formula  system  method  remark  result
cleavage of the Al–O bond by HBr in water for the Al(OH)<sub>2</sub>(H<sub>2</sub>O)-OAl(OH)<sub>2</sub>(H<sub>2</sub>O) cluster model of Al<sub>2</sub>O<sub>3</sub>  microsolvated by 3 additional waters, etchant at 1 mol L⁻¹ with its components already associated, alternative to the lowest-energy path found, new group first adds to the metal  ωB97M-V/C-PCM//B3LYP-D4  this method missed its lab check; the vibrations don't confirm a saddle; the metal has fewer neighbors than in many solids, so may react far more easily than its film; the metal may hold too few waters; ωB97M-V's barriers on metals are below measured ones; forms with a further bridge, which can be much lower, were left out  ΔG‡(25 °C, largest rise from reactants or any earlier minimum) 71.4 kJ mol⁻¹
the aqueous cleavage of the Si-Si bond of SiF3-SiH2OH (a cluster model of silicon) by F⁻  3 further explicit waters, etchant at 1 mol/L, associative path  DLPNO-CCSD(T)/CBS//B3LYP-D4 plus ωB97M-V/SMD solvation  this method missed its lab check  ΔG‡(25 °C, largest rise from reactants or any earlier minimum) 91.1 kJ mol⁻¹; base-10 logarithm of the per-bond Eyring rate in s⁻¹ at 25 °C and an etchant concentration of 1 mol L⁻¹ -3.2
aqueous cleavage of the Si-O bond of Si(OH)2-O in the ring Si(OH)2O(SiH2O)4 (a cluster model of SiO2) by HF with HCl  explicit solvation by 3 extra waters, 1 molar etchant in preassociated form, associative channel  r2SCAN-D4/SMD//B3LYP-D4  this method missed its lab check  ΔG‡(25 °C, largest rise from reactants or any earlier minimum) 54.7 kJ mol⁻¹; log10 of the per-bond transition state theory rate in s⁻¹ at 25 °C with 1 M preformed etchant complex 3.2
cleavage of the Ge–Si bond by aqueous OH⁻ in the Ge(SiH<sub>3</sub>)(OH)<sub>2</sub>-SiH<sub>3</sub> cluster model of SiGe  6 additional explicit water molecules, 1 M etchant, associative mechanism  LC-ωPBE-D3(BJ)/SMD//B3LYP-D4  this method missed its lab check; ωB97M-V's barriers for Ge and SiGe are far above those from measured etch rates  ΔG‡(25 °C, largest rise from reactants or any earlier minimum) 85.4 kJ mol⁻¹; base-10 logarithm of the per-bond Eyring rate in s⁻¹ at 25 °C and an etchant concentration of 1 mol L⁻¹ -2.2
breaking of the germanium-germanium bond in Ge(OH)<sub>3</sub>-GeH<sub>3</sub> (a molecular model of germanium) by the NH<sub>2</sub>O⁻ ion in water  3 additional explicit water molecules, 1 M etchant, associative mechanism  ωB97M-V/C-PCM//B3LYP-D4  this method missed its lab check; ωB97M-V's barriers for Ge and SiGe are far above those from measured etch rates  ΔG‡(25 °C, largest rise from reactants or any earlier minimum) 74.3 kJ mol⁻¹; base-10 logarithm of the per-bond Eyring rate in s⁻¹ at 25 °C and an etchant concentration of 1 mol L⁻¹ -0.2
attack of aqueous HF that severs the Zn–O bond of Zn(OH)(H<sub>2</sub>O)<sub>2</sub>–OIn(OH)<sub>2</sub>(H<sub>2</sub>O) (a molecular model of indium, gallium, zinc or tin oxides such as IGZO or ITO)  pathway with the entering group first bound to the metal, at 1 M etchant with 3 more explicit waters  r2SCAN-D4/SMD//B3LYP-D4  this method missed its lab check; the metal has fewer neighbors than in many solids, so may react far more easily than its film; the metal may hold too few waters; ωB97M-V's barriers on metals are below measured ones; forms with a further bridge, which can be much lower, were left out  ΔG‡(25 °C, largest rise from reactants or any earlier minimum) 36.8 kJ mol⁻¹; base-10 logarithm of the per-bond Eyring rate in s⁻¹ at 25 °C and an etchant concentration of 1 mol L⁻¹ 6.3
oxidation of the Si–H bond in the silicon cluster model Si(SiH<sub>3</sub>)<sub>3</sub>–H by aqueous H<sub>2</sub>O<sub>2</sub>  4 additional explicit water molecules, 1 M etchant, stepwise oxidation  ωB97M-V/C-PCM//B3LYP-D4  this method missed its lab check  ΔG‡(25 °C, largest rise from reactants or any earlier minimum) 148.5 kJ mol⁻¹; base-10 logarithm of the per-bond Eyring rate in s⁻¹ at 25 °C and an etchant concentration of 1 mol L⁻¹ -13.2
the aqueous cleavage of the Si-N bond of Si(OH)3-NHSi(NH2)3 (a cluster model of silicon nitride) by water (helped by H3PO4)  3 further explicit waters, etchant at 1 mol/L, an alternative to the lowest path found, associative path  LC-ωPBE-D3(BJ)/SMD//B3LYP-D4  this method missed its lab check; ωB97M-V's Si-N barriers are far below those from measured etch rates  ΔG‡(25 °C, largest rise from reactants or any earlier minimum) 73.9 kJ mol⁻¹
cleavage of the Ge–Si bond by aqueous NH<sub>2</sub>O⁻ in the GeH<sub>3</sub>-SiH<sub>3</sub> cluster model of SiGe  adduct-free direct pathway, 1 M etchant, 3 added explicit waters  PBE0-D3(BJ)/SMD//B3LYP-D4  this method missed its lab check; ωB97M-V's barriers for Ge and SiGe are far above those from measured etch rates  ΔG‡(25 °C, largest rise from reactants or any earlier minimum) 122.5 kJ mol⁻¹; base-10 logarithm of the per-bond Eyring rate in s⁻¹ at 25 °C and an etchant concentration of 1 mol L⁻¹ -8.7
hydrolytic cleavage of Si-O in Si(OH)<sub>3</sub>-OH facilitated by H<sub>2</sub>SO<sub>4</sub>, in water  3 additional explicit water molecules, 1 M preassociated etchant, alternative associative pathway, not the lowest path found  LC-ωPBE-D3(BJ)/SMD//B3LYP-D4  this method missed its lab check  ΔG‡(25 °C, largest rise from reactants or any earlier minimum) 63.8 kJ mol⁻¹
cleavage of the Sn–O bond by H<sub>3</sub>PO<sub>4</sub> in water for the Sn(OH)<sub>3</sub>-OSn(OH)<sub>3</sub> cluster model of SnO<sub>2</sub>  pathway with the entering group first bound to the metal, at 1 M etchant with 4 more explicit waters  LC-ωPBE-D3(BJ)/SMD//B3LYP-D4  this method missed its lab check; rough, as its top isn't a saddle; the metal has fewer neighbors than in many solids, so may react far more easily than its film; the metal may hold too few waters; ωB97M-V's barriers on metals are below measured ones; forms with a further bridge, which can be much lower, were left out  ΔG‡(25 °C, largest rise from reactants or any earlier minimum) 41.4 kJ mol⁻¹; base-10 logarithm of the per-bond Eyring rate in s⁻¹ at 25 °C and an etchant concentration of 1 mol L⁻¹ 5.5
breaking of the silicon-silicon bond in SiF<sub>3</sub>-SiH<sub>2</sub>F (a molecular model of silicon) by the OH⁻ ion in water  3 additional explicit water molecules, 1 M etchant, associative mechanism  PBE0-D3(BJ)/SMD//B3LYP-D4  this method missed its lab check  ΔG‡(25 °C, largest rise from reactants or any earlier minimum) 79.0 kJ mol⁻¹; base-10 logarithm of the per-bond Eyring rate in s⁻¹ at 25 °C and an etchant concentration of 1 mol L⁻¹ -1.1
wet-etch scission of the Si-N bond in the silicon oxynitride cluster Si(OSiH<sub>3</sub>)(NH<sub>2</sub>)<sub>2</sub>-NHSiH<sub>3</sub> by HF plus H<sub>3</sub>PO<sub>4</sub>  3 additional explicit water molecules, 1 M preassociated etchant, alternative associative pathway, not the lowest path found  ωB97M-V/C-PCM//B3LYP-D4  this method missed its lab check; ωB97M-V's Si-N barriers are far below those from measured etch rates  ΔG‡(25 °C, largest rise from reactants or any earlier minimum) 53.8 kJ mol⁻¹
Ge-H bond oxidation by H<sub>2</sub>SO<sub>5</sub> in water (SiGe cluster model GeH<sub>2</sub>(SiH<sub>3</sub>)-H)  3 additional explicit water molecules, 1 M preassociated etchant, single-step oxidation  r2SCAN-D4/SMD//B3LYP-D4  this method missed its lab check; B3LYP-D4 and ωB97M-V disagree, so the saddle may be misplaced; ωB97M-V's barriers for Ge and SiGe are far above those from measured etch rates  ΔG‡(25 °C, largest rise from reactants or any earlier minimum) 73.7 kJ mol⁻¹; log10 of the per-bond transition state theory rate in s⁻¹ at 25 °C with 1 M preformed etchant complex -0.1
oxidation of the In–As bond in the InAs cluster model In(OH)<sub>2</sub>(H<sub>2</sub>O)-AsH<sub>2</sub> by H<sub>2</sub>O<sub>2</sub> in aqueous solution  4 addl. explicit H2O, 1 M etchant, alt. path (not lowest found), stepwise oxidation  ωB97M-V/C-PCM//B3LYP-D4  this method missed its lab check; probably too high, as this functional overestimates saddles with a long O-O bond; the metal has fewer neighbors than in many solids, so may react far more easily than its film; the metal may hold too few waters; ωB97M-V's barriers on metals are below measured ones  ΔG‡(25 °C, largest rise from reactants or any earlier minimum) 131.9 kJ mol⁻¹
aqueous cleavage of the Si-As bond of SiF3-AsH2 (a cluster model of arsenic-doped silicon) by HF  3 additional explicit water molecules, 1 M etchant, associative mechanism  LC-ωPBE-D3(BJ)/SMD//B3LYP-D4  this method missed its lab check  ΔG‡(25 °C, largest rise from reactants or any earlier minimum) 43.4 kJ mol⁻¹; base-10 logarithm of the per-bond Eyring rate in s⁻¹ at 25 °C and an etchant concentration of 1 mol L⁻¹ 5.2